Computed values

Crystal  Space group  Theory  Remark  Result  experiment
β-cristobalite silicon dioxide  I-42d, no. 122  vdW-DF3-opt2  -  elastic modulus C44 24.78 GPa; VRH Poisson's ratio 0.095; isotropic aggregate V_P 5.348 km s⁻¹; speed of sound (shear waves, polycrystal) 3.579 km s⁻¹; Debye temperature derived from elastic moduli 476.9 K  SiO2 (amorphous): Poisson's ratio = 0.17 (glass), transverse speed of sound = 3.767 km/s (298 K, ultrasonic pulse); SiO2 (quartz, P3121): longitudinal speed of sound = 5.73 km/s (natural), Debye temperature = 570 K (298 K, from elastic constants, from room-temperature elastic constants)
ZnCd4STe4  R3m, no. 160  Stillinger-Weber (force field)  -  elastic modulus C44 19.79 GPa; VRH Poisson's ratio 0.297; isotropic aggregate V_P 3.701 km s⁻¹; speed of sound (shear waves, polycrystal) 1.987 km s⁻¹; Debye temperature derived from elastic moduli 210.6 K  -
NaAl2TaO6  R-3  SevenNet-0 (machine-learned potential)  -  elastic modulus C44 33.44 GPa; VRH Poisson's ratio 0.313; isotropic aggregate V_P 6.432 km s⁻¹; speed of sound (shear waves, polycrystal) 3.357 km s⁻¹; Debye temperature derived from elastic moduli 497.7 K  -
Sc3AlTe6  R-3  SevenNet-l3i5 (machine-learned potential)  -  elastic modulus C44 23.35 GPa; highest zone-center phonon frequency of the computed cell 259.0 cm-1; Sc2Te3–Al2Te3 mixing energy (R-3 endmembers as reference) 12.33 meV/atom; VRH Poisson's ratio 0.278; isotropic aggregate V_P 3.445 km s⁻¹; speed of sound (shear waves, polycrystal) 1.909 km s⁻¹  -
Hf2Ta3Nb2C7 (hafnium tantalum niobium carbide)  I4mm, no. 107  MACE-MPA-0 (machine-learned potential)  -  elastic modulus C44 185.3 GPa; VRH Poisson's ratio 0.235  -
ordered Mg0.75Zn0.25Se  P-43m, no. 215  SOGGA  -  elastic modulus C44 23.68 GPa; VRH Poisson's ratio 0.358  -
AgCd2GaSe4 (silver cadmium gallium selenide)  I-42m, no. 121  MACE-MPA-0 (machine-learned potential)  -  elastic modulus C44 19.69 GPa; VRH Poisson's ratio 0.353; isotropic aggregate V_P 3.366 km s⁻¹; speed of sound (shear waves, polycrystal) 1.606 km s⁻¹; Debye temperature derived from elastic moduli 177.1 K  -
TlLi2AsI6  R-3, no. 148  PET-MAD-S 1.6 (machine-learned potential)  -  elastic modulus C44 8.70 GPa; VRH Poisson's ratio 0.195; isotropic aggregate V_P 2.432 km s⁻¹; speed of sound (shear waves, polycrystal) 1.497 km s⁻¹; Debye temperature derived from elastic moduli 145.2 K  -
BaSr8Ca4  I4/m  SevenNet-l3i5 (machine-learned potential)  -  elastic modulus C44 9.67 GPa; VRH Poisson's ratio 0.309; isotropic aggregate V_P 2.910 km s⁻¹; speed of sound (shear waves, polycrystal) 1.529 km s⁻¹; Debye temperature derived from elastic moduli 137.2 K  -
RhNi4  I4/mmm  DFT (r2SCAN)  doubtful  elastic modulus C44 151.2 GPa; VRH Poisson's ratio 0.288; isotropic aggregate V_P 6.095 km s⁻¹; speed of sound (shear waves, polycrystal) 3.324 km s⁻¹; Debye temperature derived from elastic moduli 491.3 K  -
Nb3ZrCN3  P3m1, no. 156  PET-OMat-S (machine-learned potential)  -  elastic modulus C44 117.8 GPa; VRH Poisson's ratio 0.282; isotropic aggregate V_P 7.822 km s⁻¹; speed of sound (shear waves, polycrystal) 4.313 km s⁻¹; Debye temperature derived from elastic moduli 637.8 K  -
KYTe4 (potassium yttrium telluride)  P4/nbm, no. 125  DFT-PBEsol  -  elastic modulus C44 11.64 GPa; highest zone-center phonon frequency of the computed cell 167.6 cm-1; VRH Poisson's ratio 0.260; isotropic aggregate V_P 3.104 km s⁻¹; speed of sound (shear waves, polycrystal) 1.767 km s⁻¹; Debye temperature derived from elastic moduli 182.4 K  -
Y3Ag2Al7 intermetallic  R-3m, no. 166  MACE-MPA-0 (machine-learned potential)  -  elastic modulus C44 44.27 GPa; VRH Poisson's ratio 0.259  -
Co3Ni3Cu intermetallic  R3m, no. 160  SevenNet-0 (machine-learned potential)  -  elastic modulus C44 42.37 GPa; VRH Poisson's ratio 0.360  -
Sr2NiCu intermetallic  R3m, no. 160  MACE-MPA-0 (machine-learned potential)  -  elastic modulus C44 7.77 GPa; VRH Poisson's ratio 0.286; isotropic aggregate V_P 3.277 km s⁻¹; speed of sound (shear waves, polycrystal) 1.793 km s⁻¹; Debye temperature derived from elastic moduli 190.2 K  -
SrGa5 intermetallic  P6/mmm, no. 191  PET-OMAD-S (machine-learned potential)  -  elastic modulus C44 21.02 GPa; VRH Poisson's ratio 0.304; isotropic aggregate V_P 3.516 km s⁻¹; speed of sound (shear waves, polycrystal) 1.866 km s⁻¹; Debye temperature derived from elastic moduli 227.3 K  -